Q: What does DFT (r2SCAN) give for Si: the Si(001) surface with 2 P, 1 Si and 1 H added, structure 83387a?
A: The energy referenced to the starting point is -3.92 eV.

Q: What does HSE (33% exact exchange) defect energies in mass action give for SnSe with 35% SnS, doped with 10^19.9 cm⁻³ Na, grown at 700 °C with anion share 1?
A: The log₁₀ of the hole density in cm⁻³ is 20.01, the decimal logarithm of the solubility in atoms per cubic centimetre is 20.14 and the μ − μ$_{sat}$ is -0.0842 eV.

Task: estimate the DFT (r2SCAN) result for intermetallic Pt$_{11}$Zn$_5$ (P2/m).
Answer: density 17.52 g/cc, decomposition energy (negative if stable) 32 meV/atom, cohesive energy 4.76 eV/atom and D(E$_F$) 0.64 per eV per atom

Q: What does r2SCAN-D4 give for Rh2(fumarate)(terephthalate)(dabco)?
A: The E$_{bind}$(CF$_4$) is 24.4 kJ/mol, the E$_{bind}$(NF$_3$) is 20.8 kJ/mol, the density is 1.04 g/cc and the restricting pore diameter is 5.5 Å.

Task: estimate the hybrid DFT (HSE06) result for Cs3Sb2I9 (P-3m1).
Answer: calculated E$_{gap}$ 1.84 eV
As measured, it has a band gap of 2.05 eV (layered perovskite).

Task: estimate the hybrid DFT (HSE06) result for AcCuSe$_2$ (actinium copper selenide) (Cmc2$_1$).
Answer: calculated minimum direct band gap 0.96 eV

Q: What does r2SCAN+U, scaled to measurement give for NaCa$_5$TaO$_8$ (sodium calcium tantalum oxide) (Immm)?
A: The Mn⁴⁺ ²E emission energy (r2SCAN+U) is 1.88 eV.

Q: What does hybrid DFT (HSE06) give for barium disilicate (Pmn2$_1$)?
A: The calculated minimum direct band gap is 6.87 eV.

Task: estimate the DFT (PBE) result for copper–zirconium alloy (Zr content: 0.42%, grain size: 30 nm, boundary type: Σ5(310)).
Answer: GB self-diffusion activation energy (solute-covered boundary) 1.36 eV and energy change upon segregation ΔE$_{seg}$ -1.80 eV

Task: estimate the the study of doping limits (r2SCAN, against HSE06's band edges) result for TaSbO$_5$ (Cc).
Answer: Fermi-level limit for hole doping, measured upward from the top of the valence band 1.04 eV and depth of the n-type pinning level below the bottom of the conduction band 0.17 eV

Q: What does hybrid DFT (HSE06) give for Na$_2$CdS$_2$ (sodium cadmium sulfide) (P$\bar{4}$m2)?
A: The calculated minimum direct band gap is 2.40 eV.

Task: estimate the r2SCAN+D4 result for GeNCl (P4/nmm).
Answer: ΔH$_f$ -0.40 eV/atom

Q: What does HSE06, with the vacuum from r2SCAN+rVV10 give for the (100) surface of BeAl2Te4 (I-4)?
A: The HSE06 depth of the valence band maximum below the vacuum level is 6.14 eV and the EA (HSE06, most stable surface) is 3.88 eV.

Task: estimate the VASP (mBJ) result for GaInAs$_2$ under −2% strain.
Answer: band-to-band radiative recombination coefficient B 0.759 10⁻¹⁰ cm³/s, log₁₀ C$_{eeh}$ (direct) -29.81 cm⁶/s and valley offset ΔE from Γ to the lower of X and L 0.453 eV

Q: What does r2SCAN+rVV10 give for chromium oxybromide (Pmmn)?
A: The area-normalized exfoliation energy is 16.4 meV/Å².

Task: estimate the VASP (PBEsol with hybrid band edges) result for a crystal of SnS grown at anion share 0.1 and a temperature of 700 °C, with sodium doping of 10^19.63 per cm³.
Answer: log₁₀ of the hole density in cm⁻³ 19.63, decimal logarithm of the compensation charge density in cm⁻³ 17.39, decimal logarithm of the solubility in atoms per cubic centimetre 20.34 and μ − μ$_{sat}$ -0.291 eV

Q: What does r2SCAN+rVV10 give for Na$_2$CoIrS$_4$ (sodium cobalt iridium sulfide) (R$\bar{3}$m)?
A: The ΔH$_f$ is -0.82 eV/atom.

Task: estimate the DFT (r2SCAN) result for Rh$_2$NiSb$_3$Te$_3$ (Pmn2$_1$).
Answer: decomposition energy (negative if stable) 29 meV/atom

Q: What does VASP (LDA) give for the Cd primary knock-on atom in InP strained by +1%?
A: The min. incident e⁻ energy for displacement is 280 keV, the formation energy of the Frenkel defect is 3.52 eV, the return barrier is 0.384 eV and the pair relaxation volume is -8.22 Å^3.

Q: What does r2SCAN+rVV10 give for potassium hexachloroplumbate (P$\bar{3}$1m)?
A: The ΔH$_f$ is -1.52 eV/atom.

Task: estimate the DFT-LDA result for V$_2$Mo$_5$S$_{13}$ (vanadium molybdenum sulfide) (R3).
Answer: maximum magnetic moment on an individual atom 1.47 μB, μ$_{0M}$ 0.00 T and ferromagnetic stabilization energy relative to the lowest competing magnetic order -2 meV per magnetic atom

Q: What does r2SCAN+rVV10 give for BiTh2N2 (I4/mmm)?
A: The ΔH$_f$ is -1.75 eV/atom.

Q: What does VASP (PBE) give for Ga$_2$AsSb on +0.6%-strained GaIn$_3$As$_4$ (cation first) (remark: positive if it keeps its carrier in the second material)?
A: The VB offset is -0.361 eV and the conduction-band offset ΔE$_c$ is 0.217 eV.

Q: What does r2SCAN+rVV10 give for Sn$_{17}$CoSe$_{35}$F (Cm)?
A: The density is 5.78 g/cc, the decomposition energy (negative if stable) is 18 meV/atom and the cohesive energy is 3.43 eV/atom.